LAK on r2SCAN geometries gives an O atom (bonded to 1 In, 1 Ga and 1 Zn; 1.73 Å from the defect) at interstitial H (charge -1; as a hydroxyl; nearest metals Zn at 2.3 Å, Ga at 2.3 Å, In at 2.6 Å, Ga at 2.7 Å and Ga at 3.2 Å) in amorphous InGaZnO4 (remark: such values missed their lab check; a learned potential made the glass; it may ionize in a larger cell; metals trap two of the electrons, and in HSE06 such forms are almost never as stable as charge +1; includes a lasting rearrangement of the glass; the sign means little, as η is near 1) a ¹⁷O quadrupolar coupling constant C_Q of -4.08 MHz.